In2O3 (space group Ia-3) with 6.25% of the In atoms replaced by Nb (1.9×10²¹ cm⁻³), periodic array of neutral dopants, site beside 6 O, at the undoped r2SCAN lattice, site symmetry 2, no spin-orbit coupling | LAK on r²SCAN geometries (remark: not checked against measurements; another form is close in energy, and other methods may prefer it) | proportion of the CBM wavefunction residing on Nb: 1.0 % | conduction-band-edge spin splitting ΔEc (minority − majority): 0.019 eV
gaseous AsH2Br, name: bromoarsine | ωB97M-V//ωB97X-D3(BJ) | IE_v: 9.94 eV
Mo(NMe2)4 adsorbed on Si(100)-(2×1), with one Cl on each dimer atom, coverage 0.85 per nm², intact | r²SCAN+rVV10 (remark: the gap nearly closes, so it's sensitive to the cell and method) | smallest interatomic distance between non-bonded adsorbate H and surface Cl atoms: 2.82 Å | largest change in molybdenum-nitrogen bond length on adsorption: -0.026 Å
reaction of [Ti(OH)4(H2O)2] with C6H6O in water to give [Ti(C6H5O)(OH)3(H2O)] and 2 H2O, ligand, in any protonation state: phenolate | ωB97M-V/SMD//B3LYP-D4 with no outer waters (remark: not checked against measurements, and ωB97M-V/SMD's mean absolute error on binding constants is 8.1 log units) | base-10 logarithm of the equilibrium constant at 25 °C: 1.8 | standard-state reaction Gibbs free energy (25 °C): -10.1 kJ mol⁻¹
non-crystalline In–Ga–Zn oxide with [In]:[Ga]:[Zn] = 2:2:1, O atom (bonded to 1 In, 2 Ga and 1 Zn; 4.00 Å from the defect) at interstitial H (charge -1; as H on metal; nearest metals Ga at 1.8 Å, Zn at 1.9 Å, In at 2.0 Å, Ga at 3.3 Å and Zn at 3.7 Å) | HSE06 on r²SCAN geometries (remark: such values missed their lab check; a learned potential made the glass; usually not the lowest form at this charge) | ¹⁷O QCC (C_Q): 4.56 MHz
an isolated pair of neutral O and Hf atoms, lowest electronic state found, head-on collision, by centre-of-mass energy | scalar-relativistic ωB97M-V (remark: not checked against measurements; lacks spin-orbit coupling, which matters here) | distance of closest approach at 1 eV: 1.303 Å | distance of closest approach at 3 eV: 1.273 Å | distance of closest approach at 10 eV: 1.194 Å | distance of closest approach at 30 eV: 1.059 Å | distance of closest approach at 100 eV: 0.861 Å
β-ZrF4(100), ligand transfer F* + SiCl(CH3)3 → Cl* + SiF(CH3)3, which hands Cl to a top Zr atom (originally bonded to 6 F), 1.54 nm² cell | r²SCAN+rVV10 | Cl-Zr separation at the saddle point (bond formed in the reaction): 2.49 Å | Si-F separation at the saddle point (bond formed in the reaction): 2.14 Å | Si-Cl separation at the saddle point (bond broken in the reaction): 2.61 Å | F-Zr separation at the saddle point (bond broken in the reaction): 2.03 Å | lower bound for the TS imaginary mode (magnitude): 179 cm⁻¹
O_i defect in amorphous Ga-Zn oxide, cation ratio Ga:Zn = 1:1, at a site where it rests at charge 0 as a peroxide ion, with O bonded to Ga at 1.94 Å, Zn at 2.05 Å, Zn at 2.06 Å, and O bonded to Zn at 1.95 Å, Zn at 2.33 Å, Zn at 2.41 Å, Fermi level at the conduction band minimum, against ½O2 | DD-PBE0 (remark: a learned potential made the glass; not checked against measurements, and a related check on crystals missed; a single hole may be bound too weakly; one site in one model) | defect formation energy E^f[X^q] for q = -1: -0.54 eV
MoO2Cl2 adsorbed on a clean amorphous InGaZnO4 surface, coverage 0.86 per nm², intact | HSE06-D3//r²SCAN+rVV10 (remark: not checked against measurements; partly dissociated, with a bond stretched by over 18%; one small patch, and a learned potential made the glass; at best metastable, as a reacted form is lower in r2SCAN+rVV10) | adsorption energy (negative if bound): -2.96 eV
pristine AlN(10-10), surface Al atom (bonded to 3 N, and to C of the adsorbate; 0.1 Å above the adsorbate-free surface's top heavy atom) beside intact adsorbed AlMe3, coverage 1.08 per nm² | r²SCAN ΔSCF on r²SCAN+rVV10 geometries (remark: its lab check passed, but had no case like this; its calibration, in a metal, may not carry over; at best metastable, as a reacted form is lower) | Al 2p3/2 core-level binding energy (CLBE, from the surface's pre-adsorption vacuum level, aligned to one measured peak): 78.09 eV
zinc-blende AlAs (space group F-43m), H on As's site, charge +2, H relaxed off the site | GGA-PBEsol | hydrogen–aluminum separation (2 closest Al atoms neighbouring H or its initial position): 1.92 Å | k_stretch(H–Al) for the 2 nearest Al neighbouring H or its starting site: 0.6 eV/Å² | d(H–Al) for the 3rd–4th closest Al atoms among the neighbours of H and of its original site: 3.65 Å | H–Al stretching force constant for the 3rd to 4th nearest Al among the neighbors of H and of its initial site: -0.2 eV/Å²
gas-phase dissociation As(NMe2) → As + NMe2 | B2GP-PLYP-D3(BJ)//ωB97X-D3(BJ) (remark: not checked against measurements; a ground state's spin is unsure) | BDE at 0 K: 2.22 eV
the 180° domain wall on (21-30) in wurtzite Ga0.500Sc0.500N, an IDB* with a kink every 2½ cells, whose step moves those kinks, one random arrangement of 216 sites | r²SCAN on r²SCAN+rVV10 geometries (remark: not checked against measurements) | domain wall energy: 193 mJ/m²
bare Mo(110), MoO2Cl2 adsorbed on a full inhibitor layer of ethanethiol (bound by EtSH → C2H5S* + ½ H2; 5.9 per nm²), 1.54 nm² cell, gas at 10 Pa | transition-state theory on rev-vdW-DF2//r²SCAN+rVV10 (remark: not checked against measurements; it binds more strongly between the inhibitors; the adsorbed precursor is ionized, so this holds only at about one per cell; with estimated vibrations) | log10(equilibrium coverage) of the molecularly adsorbed species at 400 °C, as a fraction of sites and with reactions neglected: -5.4
O2(ads) on freestanding ML-WSe2, coverage 0.66 per nm², intact | r²SCAN+rVV10 | E_def(surface): 0.00 eV | adsorbate contribution to the deformation energy: 0.00 eV | adsorbate-surface interaction energy relative to the deformed fragments: -0.11 eV | nonlocal dispersion component of E_ads: -0.08 eV | ΔZPE_ads: 0.01 eV | highest-frequency harmonic mode of the adsorbate: 1619 cm⁻¹
periodic (110) heterostructure of rutile-structured TiO2 and SiO2, 2 and 1 cation planes in turn, stress-free, space group Cmcm | r²SCAN+rVV10 (remark: not checked against measurements; functionals give different space groups; one mode may be slightly unstable) | avg. bond distance for Ti: 1.926 Å | minimum bond length around Ti: 1.897 Å | effective coordination number of Ti: 5.9 | largest deviation of Ti from its ideal lattice site: 0.07 Å | avg. bond distance for Si: 1.821 Å | minimum bond length around Si: 1.778 Å